First-principles data

Q: What does r2SCAN meta-GGA give for a Zn atom (bonded to 4 O; 2.76 Å from the defect) at an O vacancy holding one H (charge -1; as H on metal; the missing O was bonded to 2 In and 2 Ga; nearest metals Ga at 1.6 Å, In at 2.1 Å, Ga at 2.2 Å, In at 2.8 Å and Zn at 3.4 Å) in In-Ga-Zn oxide (amorphous, 3:2:1 metal atomic ratio) (remark: such values missed their lab check; a learned potential made the glass; it may ionize in a larger cell; metals trap two of the electrons, and in HSE06 such forms are almost never as stable as charge +1)?
A: The ⁶⁷Zn quadrupole coupling C_Q (eQV_zz/h) is 11.0 MHz and the electric field gradient asymmetry parameter is 0.70.

Task: estimate the HSE06 on r2SCAN geometries result for a Zn atom (bonded to 4 O; 3.89 Å from the defect) at an O vacancy (charge +2; the missing O was bonded to 4 Zn; nearest metals Zn at 1.9 Å, Zn at 2.0 Å, Zn at 2.2 Å, Zn at 2.5 Å and Zn at 3.4 Å) in In-Ga-Zn oxide (amorphous, 1:1:4 metal atomic ratio) (remark: such values missed their lab check; a learned potential made the glass; includes a lasting rearrangement of the glass).
Answer: ⁶⁷Zn quadrupole coupling C_Q (eQV_zz/h) 12.1 MHz

Task: estimate the LAK on r2SCAN geometries result for a Zn atom (bonded to 4 O; 3.22 Å from the defect) at an O vacancy (charge 0; the missing O was bonded to 1 Ga and 2 Zn; nearest metals Zn at 1.6 Å, Zn at 1.6 Å, Ga at 2.4 Å, Zn at 2.7 Å and Zn at 2.8 Å) in a-Ga-Zn-O (cation ratio Ga:Zn = 1:5) (remark: such values missed their lab check; a learned potential made the glass; the sign means little, as η is near 1).
Answer: ⁶⁷Zn quadrupole coupling C_Q (eQV_zz/h) 8.8 MHz

Task: estimate the r2SCAN meta-GGA result for a Zn atom (bonded to 4 O; 3.81 Å from the defect) at an O vacancy (charge +2; the missing O was bonded to 3 In and 1 Zn; nearest metals In at 2.0 Å, Zn at 2.4 Å, In at 2.5 Å, In at 2.6 Å and Zn at 3.2 Å) in amorphous In-Zn oxide (In:Zn = 2:1) (remark: such values missed their lab check; a learned potential made the glass).
Answer: ⁶⁷Zn quadrupole coupling C_Q (eQV_zz/h) -20.8 MHz and electric field gradient asymmetry parameter 0.58

Q: What does r2SCAN meta-GGA give for a Zn atom (bonded to 4 O; 3.69 Å from the defect) at an O vacancy (charge +2; the missing O was bonded to 1 Ga and 3 Zn; nearest metals Zn at 2.5 Å, Zn at 2.7 Å, Zn at 2.8 Å, Zn at 2.9 Å and Ga at 3.0 Å) in a-Ga-Zn-O (cation ratio Ga:Zn = 1:2) (remark: such values missed their lab check; a learned potential made the glass; includes a lasting rearrangement of the glass; the sign means little, as η is near 1)?
A: The ⁶⁷Zn quadrupole coupling C_Q (eQV_zz/h) is -24.5 MHz and the electric field gradient asymmetry parameter is 0.96.

Task: estimate the LAK on r2SCAN geometries result for a Zn atom (bonded to 4 O; 2.50 Å from the defect) at interstitial H (charge -1; as a hydroxyl; nearest metals Zn at 2.2 Å, Zn at 2.4 Å, Zn at 2.5 Å, Zn at 2.5 Å and Zn at 2.6 Å) in a-In-Zn-O (cation ratio In:Zn = 1:3) (remark: such values missed their lab check; a learned potential made the glass; it may ionize in a larger cell; metals trap two of the electrons, and in HSE06 such forms are almost never as stable as charge +1; the sign means little, as η is near 1).
Answer: ⁶⁷Zn quadrupole coupling C_Q (eQV_zz/h) 18.0 MHz

Q: What does r2SCAN meta-GGA give for a Zn atom (bonded to 4 O; 2.85 Å from the defect) at interstitial H (charge -1; as H on metal; nearest metals Ga at 1.5 Å, Zn at 2.8 Å, Zn at 2.9 Å, Ga at 3.1 Å and Ga at 3.2 Å) in a-Ga-Zn-O (cation ratio Ga:Zn = 1:1) (remark: such values missed their lab check; a learned potential made the glass; usually not the lowest form at this charge)?
A: The ⁶⁷Zn quadrupole coupling C_Q (eQV_zz/h) is -24.1 MHz and the electric field gradient asymmetry parameter is 0.28.

Task: estimate the HSE06 on r2SCAN geometries result for a Zn atom (bonded to 4 O; 2.87 Å from the defect) at an O vacancy (charge +2; the missing O was bonded to 1 Ga and 2 Zn; nearest metals Zn at 2.1 Å, Ga at 2.1 Å, Zn at 2.9 Å, In at 2.9 Å and Ga at 3.1 Å) in a-InGaZnO₄ (cooling rate 3 K/ps) (remark: such values missed their lab check; a learned potential made the glass; includes a lasting rearrangement of the glass).
Answer: ⁶⁷Zn quadrupole coupling C_Q (eQV_zz/h) 33.1 MHz